## ScTiCrB6 [Pmma]
PBE results
largest local moment: 0.84 μ_B
magnetization: 0.00 T
abs((N_↑ − N_↓)/(N_↑ + N_↓)) at E_F: 0.0 %
energy change from FM to the most stable non-FM ordering: -3 meV per magnetic atom

## ordered MnSe0.5S0.5 [Pmmn]
r2SCAN+rVV10 results
cell volume per atom: 18.1 Å³ per atom

## H6 Li1 Mg1 Pd1 [F-43m]
r2SCAN results
density: 3.37 g cm⁻³
E_compound − E_competing phases: 124 meV atom⁻¹
cohesive energy: 2.52 eV atom⁻¹
density of states at the Fermi level: 0.17 per eV per atom

## HoAuCd [P-62m]
r2SCAN results
ΔE_f: -0.74 eV atom⁻¹